First-principles data

tetragonal moly disilicide (MoSi2) (No. 139), C11b structure, equibiaxial tension in the (001) plane, out-of-plane stress relaxed by r²SCAN -> lowest Christoffel eigenvalue ρv² over all propagation directions (12% biaxial strain) 69.3 GPa